{"compound": "bismuth niobate (121) surface", "space_group": "Pnna", "method": "r2SCAN", "specific surface energy [J/m²]": 0.72}
{"compound": "orthorhombic perovskite CaVO3 (021) surface", "method": "r2SCAN", "remark": "perhaps lowered by a distortion", "specific surface energy [J/m²]": 1.07}
{"compound": "manganese chloride", "space_group": "Fd-3m", "measured": "MnCl2 (scacchite, R-3m): density = 2.9 g/cm³", "method": "r2SCAN+U+rVV10", "calculated density [g/cm3]": 3.00, "E_hull (compound itself excluded from the hull) [meV per atom]": -520}
{"compound": "CaY2Te8Se2", "space_group": "P-4m2", "method": "vdW-DF3-opt2", "atomic volume [Å³ per atom]": 29.7}
{"compound": "Ag1 Na2 Sb2", "space_group": "C2/m", "method": "r2SCAN+rVV10", "total magnetic moment per atom [μB/atom]": 0.00}
{"compound": "Se4 Sm2 Sr1", "space_group": "I-42d", "method": "HSEsol", "remark": "4f levels left out", "calculated E_gap [eV]": 2.44}
{"compound": "Cu3Zn", "space_group": "Pm-3m", "method": "r2SCAN, for the best-conducting or the mean polarisation", "lowest plasmon energy for the most conductive or the average polarisation [eV]": 10.53}
{"compound": "ordered BeGe0.4Si0.6N2", "space_group": "P-4m2", "method": "HSE06", "atomic volume [Å³ per atom]": 8.6}
{"compound": "H6 K2 Sn1 (311) surface", "space_group": "Fm-3m", "method": "r2SCAN", "ionization potential (IP) [eV]": 4.65}
{"compound": "YBi2AlO6", "space_group": "R3", "method": "r2SCAN", "shear modulus [GPa]": 26, "Young's modulus (Y) [GPa]": 70}
{"compound": "Bi1 Te1 Th1", "space_group": "P4/nmm", "system": "spin-orbit: if heavy", "method": "the Boltzmann equation for a metal (on r2SCAN's electron-phonon coupling, with PBEsol's spin-orbit correction)", "r2SCAN electron-phonon resistivity at 300 K, SOC-corrected where applicable [uOhm cm]": 30.15, "lowest principal value of ρ_e-ph at 300 K from r2SCAN with any correction for spin-orbit interaction [uOhm cm]": 20.69, "ρ_max/ρ_min over directions (r2SCAN, SOC-corrected where applicable)": 17.11, "electronic mean free path ℓ at T = 300 K from r²SCAN, with any spin–orbit coupling correction included [nm]": 7.5, "Drude momentum relaxation time of electrons at 300 K in r2SCAN, with any spin-orbit coupling correction included [fs]": 11.4, "300 K resistivity of 8-nm-wide square nanowires from r2SCAN, corrected for spin-orbit interaction where applicable [uOhm cm]": 40.1}
{"compound": "Se4 Te1", "space_group": "Cc", "method": "r2SCAN+D4", "static dielectric constant κ": 15.6}
{"compound": "MgIn2P12N22", "space_group": "Pm", "system": "temperature: 300", "method": "HSE06", "isotropic average of κ_l at 300 K in the absence of isotopic disorder (HSE06 Boltzmann transport calculation) [W/mK]": 20.81, "four-phonon scattering rate normalized to the total rate for heat-carrying phonons at 300 K (BTE at the HSE06 level) [%]": 2.9, "HSE06 BTE mean free path Λ_50 at 50% thermal conductivity accumulation at 300 K [nm]": 271.8}
{"compound": "Mg1 Mo1 O6 Pb2", "space_group": "Pnma", "method": "r2SCAN+U with the gap of HSE06, with independent particles", "imaginary refractive index k of the film at 248 nm": 1.17, "film refractive index at 248 nm": 2.48}
{"compound": "wurtzite ZnSe", "space_group": "P63mc", "system": "(10-10) surface", "measured": "ZnSe (F-43m): surface energy = 0.6 J/m² ((110) face, fracture energy, fracture experiments)", "method": "r2SCAN", "specific surface energy [J/m²]": 0.38}
{"compound": "Ge2 Mn1 O6", "space_group": "P4_2/mnm", "method": "HSE06", "remark": "the magnetic order is undecided", "largest local moment [μ_B]": 2.59, "magnetisation μ_0M [T]": 0.00, "energy of the lowest non-ferromagnetic order relative to the ferromagnetic state [meV per magnetic atom]": 0.0}
{"compound": "La1 Mg5 S11 Sb9 Se9", "space_group": "Cm", "method": "r2SCAN with the gap of HSE06, with independent particles", "largest principal refractive index at 1310 nm": 2.97}
{"compound": "B2 O6 Sc1 Ti1", "space_group": "P2/c", "method": "HSE06", "remark": "the magnetic order is undecided", "total magnetic moment per atom [μB/atom]": 0.10}
{"compound": "Ge2 Sb1 Te4", "space_group": "R-3m", "system": "start: r²SCAN", "method": "G0W0@r2SCAN", "G0W0 quasiparticle lifetime of electrons 2 eV above the Fermi level [fs]": 15.8, "electron IMFP at 2 eV (G0W0) [nm]": 8.3, "quasihole lifetime at 2 eV from one-shot GW [fs]": 5.8, "hole λ_inel (2 eV, G₀W₀) [nm]": 3.9, "electron IMFP at 5 eV (G0W0) [nm]": 2.1}
{"compound": "Br6 Na1 Sc1 Sr1", "space_group": "P-31c", "method": "HSE06", "E_form [eV atom⁻¹]": -2.00}
{"compound": "Ba1 Ca1 Mg1 N4 W1", "space_group": "P2_1/c", "method": "r2SCAN", "ε_∞ (r2SCAN)": 5.19}
{"compound": "Ca1 Cd3 O4", "space_group": "Pm-3m", "method": "r2SCAN+rVV10", "atomic volume [Å³ per atom]": 13.0}
{"compound": "Ca5 Cu8 La3 O16", "space_group": "P4/mmm", "method": "r2SCAN", "calculated density [g/cm3]": 5.77, "E_hull (compound itself excluded from the hull) [meV per atom]": 53, "energy of cohesion [eV atom⁻¹]": 5.24, "Fermi-level density of states [per eV per atom]": 0.15}
{"compound": "B4 N4 Rb1", "space_group": "P-6m2", "method": "r2SCAN+rVV10", "calculated E_gap [eV]": 0.00}
{"compound": "Ni4 Zn1 Zr1", "space_group": "F-43m", "method": "r2SCAN", "intermediate principal plasma energy normalized to the largest": 1, "solar absorptance α_s (flat surface) [%]": 37, "T_vis (daylight, 10 nm thick film) [%]": 29, "plasmonic FOM (−Re ε/Im ε) at 633 nm": 0.43, "633 nm reflectivity [%]": 63, "reflectance difference between polarizations at 633 nm [points]": 0}
{"compound": "Sb1 Sc1 Te1 (001) surface", "space_group": "P4/nmm", "method": "r2SCAN+rVV10", "WF [eV]": 5.57}
{"compound": "iridium monoboride", "space_group": "F-43m", "method": "HSEsol", "remark": "without LO-TO splitting", "highest optical phonon frequency at Γ [1/cm]": 639}
{"compound": "titanium dioxide", "space_group": "Pbcn", "measured": "TiO2 (rutile, P42/mnm): bulk modulus = 222 GPa (K' fixed at 4, high-pressure X-ray diffraction)", "method": "r2SCAN", "B_0 [GPa]": 210}
{"compound": "Ac1 Ge2 Ni1 Si1", "space_group": "I4mm", "method": "PBEsol", "electron-phonon resistivity at 300 K [uOhm cm]": 11.5}
{"compound": "Ge4 Re3 Te3", "space_group": "Im-3m", "method": "r2SCAN+rVV10", "calculated density [g/cm3]": 10.77, "E_hull (compound itself excluded from the hull) [meV per atom]": 173, "energy of cohesion [eV atom⁻¹]": 4.61}
{"compound": "NdPaO4", "space_group": "R-3m", "method": "r2SCANh", "remark": "4f levels left out", "calculated E_gap [eV]": 4.64}
{"compound": "Ga1 H1 Ta1 Ti2", "space_group": "P4/mmm", "method": "r2SCAN", "calculated density [g/cm3]": 8.57, "E_hull (compound itself excluded from the hull) [meV per atom]": 106, "energy of cohesion [eV atom⁻¹]": 4.85, "Fermi-level density of states [per eV per atom]": 0.71}